{"formula": "LuYLa2O6", "sg": "P3m1", "xc": "SCAN", "remark": "doubtful", "hole effective mass (harmonic mean over directions) [m0]": 1.293}
{"formula": "Na2TiMoO6", "sg": "R3", "xc": "PET-OMAD-S (machine-learned potential)", "volume per atom [A^3/atom]": 11.3}
{"formula": "TaAlO4", "sg": "Cm", "case": "Cm ordering, 50% unlike pairs", "xc": "DFT (PBE)", "energy relative to the Cmc21 ordering [meV per atom]": -37.65}
{"formula": "rutile FeF2", "case": "ε_biax = +1% in the (001) plane", "xc": "DFT (PBEsol)", "maximum atom-resolved spin moment [Bohr magnetons]": 3.440, "observed": "unstrained FeF2 (P42/mnm): ordered moment 4 μB (for Fe, 23 K)"}